Simulation summary

Crystal	Case	Theory	Remark	Result
wurtzite AlN alloyed with Gd at 33.3% of the cation sites	stress-free, one quasi-random Al32Gd16N48 cell	r2SCAN	the same calculation in r2SCAN+rVV10 missed its lab check	electromechanical coupling kt² 9.5 %
Ge-Si oxidation reaction of Ge(SiH3)F2-SiH3 (a molecular model of SiGe) with aqueous peroxyacetic acid	3 further explicit waters, etchant at 1 mol/L, multistep oxidation	PBE0-D3(BJ)/SMD//B3LYP-D4	this method missed its lab check; no saddle was found, so a constrained structure stands in for it	Gibbs energy of the second transition state relative to the separated reactants (Ge-Si breaks, 25 °C) 66.7 kJ/mol
W(110) at a terrace loading of 5.3 Cl/nm²	etch step *WCl4 + *Cl → WCl5(g) (the W is an adatom, and takes Cl from the terrace), 1.13 nm² cell	rev-vdW-DF2//r2SCAN+rVV10	not checked against measurements; a higher saddle may lie on the way; the open-shell product is less sure	overall barrier (largest rise from any state to a later one, desorption included) 5.49 eV
SiO2 on (001) silicon (model 3)	Si atom (bonded to 4 Si at 2.35 to 2.48 Å; 2.2 Å from the defect's centre; 7.6 Å into the Si from the interface) at a Si vacancy (charge -1; spin moment 1 μB; 8.8 Å into the Si from the interface) in a stack	r2SCAN ΔSCF on HSE06 geometries	atoms' shifts narrowly missed their lab check; one small model of the interface; the mean of any spin-split line; atoms move off their sites; the frozen core made Si's shifts 12% too large in test molecules	core-level Si 2p binding-energy shift (relative to the same atom without the defect) -0.47 eV